First-principles data

[PBEsol on HSE06 geometries] 4H-silicon carbide, defect pair of arsenic substituting for silicon and a nitrogen interstitial defect, 4H polytype, charge +1, spin 1/2, on the quasi-cubic site of Si, about C1 symmetry, nucleus: Si with 4 C at 1.80 to 1.88 Å, 1.8 Å from the atom with the most spin (remark: the isotropic part lacks core polarization): Si-29 contact hyperfine constant = 22.5 MHz, anisotropic part b of the silicon-29 hyperfine interaction (where A∥ = a + 2b) = 0.66 MHz